Compound; Space group; Theory; Result
Th₂B₂C₃; Pnnm; r²SCAN; "lightness (L*) 70; CIELAB a* -5; CIELAB b* 7; CIELAB chroma 9"
barium cobalt phosphide (BaCo₂P₄); I4/mmm; r²SCAN; bulk modulus B 110 GPa
SnGa₂Ir₂RhY₃; Amm2; r²SCAN; density of states at the Fermi level 0.55 per eV per atom
La2Pd3Zn6; P-62m; r²SCAN; average volume per atom 19 Å^3/atom
MnH₂P₃O₁₀·2H₂O; P2/c; r2SCAN+U+rVV10; "∂Eg/∂p -40.9 meV/GPa; calculated bandgap volume deformation potential αV 1.23 eV; d ln M/d ln V 0.03; bulk modulus B 30.0 GPa"
Ni2In-type NiFeGe; -; r²SCAN; "single-crystal elastic constant C11 269 GPa; single-crystal elastic constant C12 172 GPa; single-crystal elastic constant C13 86.8 GPa; single-crystal elastic constant C33 306 GPa; single-crystal elastic constant C44 35.7 GPa"
calcium chromium sulfide (CaCr₄S₈); R3̄m; r²SCAN; total magnetic moment per atom 0.8 Bohr magnetons per atom
PbSnO4; Cmmm; r²SCAN; "mh* (∥ a) 1.6 mₑ; mh* along b 1.7 mₑ; hole eff. mass (c direction) 2.1 mₑ"
Ag7Zr6F31; R-3; r²SCAN; "Pugh's ratio B/G 3.20; longitudinal sound velocity 4.70 km/s; S-wave velocity VS 2.21 km/s; average speed of sound 2.48 km/s; characteristic Debye temperature Θ 319 K; κph,min 0.94 W/mK"
CaHf3Zr2N6; C2/m; r²SCAN; "density of states at the Fermi energy including spin-orbit interaction 0.19 per eV per atom; E_coh with spin-orbit coupling 6.89 eV per atom"
Hf-Zr-Pd compound Hf₂ZrPd; P4/mmm; r²SCAN; "imaginary part of the dielectric constant due to interband transitions at 0.5 eV 85; imaginary part of the dielectric constant due to interband transitions at 0.75 eV 63; imaginary part of the dielectric constant due to interband transitions at 1 eV 41; imaginary part of the dielectric constant due to interband transitions at 1.25 eV 27; imaginary part of the dielectric constant due to interband transitions at 1.5 eV 37; imaginary part of the dielectric constant due to interband transitions at 2 eV 24"
NaAgPdSe2; Cmc21; r2SCAN shifted to the HSE06 gap; "n∞ 3.37; high-frequency dielectric constant 11.4; real refractive index (589 nm) 3.84; zero-frequency electronic birefringence Δn(0) 0.517; Δn at 589 nm 1.103; E_onset (direct absorption, α = 1/μm) 1.41 eV"